First-principles data

At the DFT (r2SCAN) level, strontium copper neptunium sulfide (Sr$_2$Cu$_2$NpS$_5$) [C2/m] shows an electron effective mass along the b axis of 4.5 m_0 and a conduction-band effective mass at 16° from the normal to the (001) plane of 6.6 m_0.
At the r2SCAN+rVV10 level, rubidium gadolinium zinc telluride (RbGdZnTe$_3$) [Cmcm] shows an electron effective mass along [100] of 1.4 m_0, a m$_e$*[001] of 3.5 m_0 and an electron effective mass along the b axis of 12 m_0.
According to DFT (r2SCAN), PrSi$_2$P$_6$ [Cmc2$_1$] has an electron effective mass along [100] of 0.65 m_0, a m$_e$*[001] of 0.71 m_0 and an electron effective mass along the b axis of 4.1 m_0.
At the r2SCAN+rVV10 level, K$_2$Rb$_2$OCl$_2$ [I4/mmm] shows an electron effective mass in the ab plane of 0.45 m_0 and a m$_e$*[001] of 0.52 m_0.
At the r2SCAN+rVV10 level, cesium yttrium plutonium iodide (CsYPuI$_6$) [P312] shows an electron effective mass in the ab plane of 5.7 m_0 and a m$_e$*[001] of 6.9 m_0.
At the DFT (r2SCAN) level, potassium promethium actinium oxide (K$_4$Pm$_3$AcO$_8$) [R$\bar{3}$m] shows an electron effective mass in the ab plane of 0.76 m_0 and a m$_e$*[001] of 0.70 m_0.
At the r2SCAN+rVV10 level, molybdenum telluride (MoTe$_2$) [Cmce] shows an electron effective mass along the b axis of 0.62 m_0, a m$_e$*[001] of 0.69 m_0 and an electron effective mass along [100] of 0.73 m_0.
At the r2SCAN+rVV10 level, lithium thallium lead chloride (LiTlPbCl$_4$) [P2$_1$/m] shows a CB effective mass m$_e$* at 4° from the a* direction of 0.97 m_0 and a conduction-band effective mass normal to that direction of 0.55 m_0.
At the r2SCAN+U level, Ca2HfWO6 [P21/c] shows a conduction-band effective mass at 2° from the normal to the (001) plane of 1.7 m_0, a m$_e$* (2° from [100]) of 10 m_0 and an electron effective mass along the b axis of 19 m_0.
At the r2SCAN+rVV10 level, magnesium mercury iodide (MgHgI$_2$) [R$\bar{3}$m] shows an electron effective mass in the ab plane of 0.34 m_0 and a m$_e$*[001] of 0.75 m_0.
At the DFT (r2SCAN) level, Sr$_{10}$P$_6$O$_{24}$S [P$\bar{3}$] shows an electron effective mass in the ab plane of 1.3 m_0 and a m$_e$*[001] of 0.58 m_0.
According to r2SCAN+rVV10, Cs2HfI5Cl [I4mm] has an electron effective mass in the ab plane of 0.79 m_0.
According to DFT (r2SCAN), tin niobium oxide (Sn$_2$Nb$_2$O$_7$) [C2/m] has an electron mass 36° off the c-axis of 1.1 m_0, an electron effective mass along the b axis of 1.3 m_0 and a CB effective mass m$_e$* at 36° from the a* direction of 2.1 m_0.
At the r2SCAN+rVV10 level, K2MgSiSe4 [I-42m] shows an electron effective mass in the ab plane of 0.51 m_0 and a m$_e$*[001] of 0.64 m_0.
According to DFT (r2SCAN), Fe2CrSe4 [Cm] has an electron effective mass along the b axis of 2.3 m_0, a m$_e$* (6° from [100]) of 3.4 m_0 and a conduction-band effective mass at 6° from the normal to the (001) plane of 5.3 m_0.
According to r2SCAN+U, CeOF [R-3m] has an electron effective mass in the ab plane of 2.8 m_0.